Calculated properties

Task: estimate the ωB97M-V/SMD//B3LYP-D4 with no outer waters result for the formation of [Zr(C₄H₄O₄)(OH)₂(H₂O)₂] from [Zr(OH)₄(H₂O)₂] and C₄H₆O₄ in aqueous solution with release of 2 H₂O (ligand, in any protonation state: succinate) (remark: not checked against measurements, and ωB97M-V/SMD's mean absolute error on binding constants is 9.3 log units).
Answer: decadic logarithm of K_eq at 25 °C 6.8 and ΔG° of reaction at 25 °C -38.7 kJ/mol

Task: estimate the rev-vdW-DF2 result for the band of the antisymmetric C-H stretch of CH3 bonded to N (the higher in wavenumber of 2 such; 4 modes per cell) at the reacting site after the step O-H* + Hf(NMe2)4 → O-Hf(NMe2)3* + HNMe2 on OH-functionalized 4H-SiC(0001) with one group per top-layer Si atom (1.0 nm² supercell) (remark: an idealized termination; the product may have lower forms).
Answer: ω_harm (intensity-weighted mean) 2996 cm^-1

Task: estimate the ωB97M-V/SMD//B3LYP-D4 result for the aqueous cleavage of the Ge-Ge bond of Ge(GeH3)(OH)2-GeH3 (a cluster model of germanium) by OH⁻ (4 further explicit waters, etchant at 1 mol/L, associative path) (remark: this method missed its lab check; ωB97M-V's barriers for Ge and SiGe are far above those from measured etch rates).
Answer: free energy of activation ΔG_act (25 °C, max. rise from reactants or any prior minimum) 68.2 kJ/mol, log10(k_Eyring/s⁻¹) per bond at 25 °C with 1 mol/L etchant 0.8 and log10 k_Eyring (second order, per bond, k in L mol⁻¹ s⁻¹, dilute limit, 25 °C) 0.8

Task: estimate the rev-vdW-DF2//r²SCAN+rVV10 result for the reaction H2S(g) → S(surface) + H2(g) on clean Mo(211) surface after uptake of 12.4 S atoms/nm² (surface unit cell of 0.97 nm²) (remark: r2SCAN+rVV10 missed its lab check; a rebuilt layer, which a real surface needn't reach; r2SCAN+rVV10's magnetism here may be an artefact).
Answer: integral reaction energy at this coverage, averaged from zero coverage -2.07 eV

Q: What does PBEsol on r²SCAN geometries give for a recoiling W atom in WSe₂ (2H, PKA with 6 Se neighbours, 150 atoms, T = 0 K, r2SCAN+rVV10 lattice, ≈3° from one bond vector, heading into that neighbour, 3° from the closest bond vector, θ_c = 131°, passing 0.1 Å from the Se atom 2.5 Å ahead, one run with E_PKA = 17.2 eV) (remark: not checked against measurements)?
A: The stored energy E_stored of the displacement damage after structural relaxation is 6.16 eV.

Task: estimate the r²SCAN-D4//ωB97X-D3(BJ) result for the gas-phase abstraction MoCp2Cl2 + CH3 → MoCp2Cl + CH3Cl (remark: the same calculation in ωB97M-V missed its lab check on activation energies).
Answer: activation enthalpy at 298 K relative to the separated reactants on the doublet surface 26.6 kJ/mol

Task: estimate the ωB97M-V//ωB97X-D3(BJ) result for gaseous Zr(vinyl)(NMe2)3 (name: tris(dimethylamido)(vinyl)zirconium) (remark: the ion is at best metastable).
Answer: Zr-centred 4d character of the orbital holding the additional electron in the structurally relaxed anion 59 %, C-centred 2p character of the orbital holding the additional electron in the structurally relaxed anion 35 % and r_rms (added-electron orbital, anion at its optimized geometry) 2.1 Å

Task: estimate the r²SCAN+rVV10 result for the etch step (*Ge)GeF3 + Br(g) → *Ge• + GeBrF3(g) (Br• breaking the last Ge-Ge back bond; once the site has reacted with 2 F2) on Ge(110) with one F bonded to every outermost Ge atom (surface unit cell of 1.36 nm²) (remark: this method missed its lab check on barriers; other bonds change too; semilocal DFT tends to lower or remove radicals' barriers).
Answer: activation energy of the reverse reaction, measured from the adsorbed products 2.17 eV and maximum energy climb along the path through desorption, from any state to a later one 0.64 eV